Calculated properties

Within r2SCAN, praseodymium scandium borate (C2/c) is found to have an energy separation between the two highest valence bands of 0.00 eV.

ErMn12 (I-4m2) was studied in r2SCAN, where its ρ × λ (worst axis) equals 138 ×10⁻¹⁶ Ω m².